First-principles data

[Boltzmann equation in r²SCAN] PaCoGe [F-43m], temperature: 300: mean lattice thermal conductivity at 300 K by the Boltzmann equation in r2SCAN = 2.07 W/(m K), lattice thermal conductivity in its worst direction at 300 K by the Boltzmann equation in r2SCAN = 2.07 W/(m K), ratio of the best direction's lattice thermal conductivity to the worst's at 300 K by the Boltzmann equation in r2SCAN = 1.00, mean width of the phonons, as a share of their frequency, at 300 K by the Boltzmann equation in r2SCAN = 5.20 %, share of the lattice thermal conductivity that is tunnelling between modes at 300 K by the Boltzmann equation in r2SCAN = 8.00 %
[Boltzmann equation in r²SCAN] phenacite-type Zn2GeO4, temperature: 300: mean lattice thermal conductivity at 300 K by the Boltzmann equation in r2SCAN = 4.69 W/(m K), lattice thermal conductivity in its worst direction at 300 K by the Boltzmann equation in r2SCAN = 3.56 W/(m K), ratio of the best direction's lattice thermal conductivity to the worst's at 300 K by the Boltzmann equation in r2SCAN = 1.96, mean width of the phonons, as a share of their frequency, in r2SCAN at 300 K = 1.7 %
[Boltzmann equation in r²SCAN+rVV10] TlInSe2 [R3m, no. 160], temperature: 300: mean lattice thermal conductivity at 300 K by the Boltzmann equation in r2SCAN = 1.13 W/(m K), lattice thermal conductivity in its worst direction at 300 K by the Boltzmann equation in r2SCAN = 0.91 W/(m K), ratio of the best direction's lattice thermal conductivity to the worst's at 300 K by the Boltzmann equation in r2SCAN = 1.37, mean width of the phonons, as a share of their frequency, at 300 K by the Boltzmann equation in r2SCAN = 4.89 %, share of the lattice thermal conductivity that is tunnelling between modes at 300 K by the Boltzmann equation in r2SCAN = 11.48 %
[Boltzmann equation in r²SCAN] AuScO2 [R-3m, no. 166], temperature: 300: mean lattice thermal conductivity at 300 K by the Boltzmann equation in r2SCAN = 17.57 W/(m K), lattice thermal conductivity in its worst direction at 300 K by the Boltzmann equation in r2SCAN = 15.43 W/(m K), ratio of the best direction's lattice thermal conductivity to the worst's at 300 K by the Boltzmann equation in r2SCAN = 1.42, mean width of the phonons, as a share of their frequency, at 300 K by the Boltzmann equation in r2SCAN = 1.65 %, share of the lattice thermal conductivity that is tunnelling between modes at 300 K by the Boltzmann equation in r2SCAN = 0.82 %
[Boltzmann equation in r²SCAN+rVV10] SnMo2O8 [C2, no. 5], temperature: 300: mean lattice thermal conductivity at 300 K by the Boltzmann equation in r2SCAN = 5.37 W/(m K), lattice thermal conductivity in r2SCAN with dispersion forces at 300 K in the worst direction = 1.12 W/(m K), ratio of the best direction's lattice thermal conductivity to the worst's at 300 K by the Boltzmann equation in r2SCAN = 6.90, mean width of the phonons, as a share of their frequency, in r2SCAN with dispersion forces at 300 K = 3.2 %, share of the lattice thermal conductivity that is tunnelling between modes at 300 K by the Boltzmann equation in r2SCAN = 9.00 %
[Boltzmann equation in r²SCAN] Zn2SiO4-II, temperature: 300: mean lattice thermal conductivity at 300 K by the Boltzmann equation in r2SCAN = 10.53 W/(m K), lattice thermal conductivity in its worst direction at 300 K by the Boltzmann equation in r2SCAN = 10.25 W/(m K), ratio of the best direction's lattice thermal conductivity to the worst's at 300 K by the Boltzmann equation in r2SCAN = 1.08, mean width of the phonons, as a share of their frequency, at 300 K by the Boltzmann equation in r2SCAN = 1.31 %, share of the lattice thermal conductivity that is tunnelling between modes at 300 K by the Boltzmann equation in r2SCAN = 2.49 %
[Boltzmann equation in r²SCAN+rVV10] CaHgSi [F-43m, no. 216], temperature: 300 (remark: without scattering by electrons): mean lattice thermal conductivity at 300 K by the Boltzmann equation in r2SCAN = 2.10 W/(m K), lattice thermal conductivity in its worst direction at 300 K by the Boltzmann equation in r2SCAN = 2.10 W/(m K), ratio of the best direction's lattice thermal conductivity to the worst's at 300 K by the Boltzmann equation in r2SCAN = 1.00
[Boltzmann equation in r²SCAN] KZr2Ni2BiSb2 [P3m1], temperature: 300: mean lattice thermal conductivity at 300 K by the Boltzmann equation in r2SCAN = 3.83 W/(m K), lattice thermal conductivity in r2SCAN at 300 K in the worst direction = 1.25 W/(m K), ratio of the lattice thermal conductivity in r2SCAN at 300 K in the best direction to that in the worst = 4.1, mean width of the phonons, as a share of their frequency, in r2SCAN at 300 K = 0.9 %, share of the lattice thermal conductivity that is tunnelling between modes at 300 K by the Boltzmann equation in r2SCAN = 2.00 %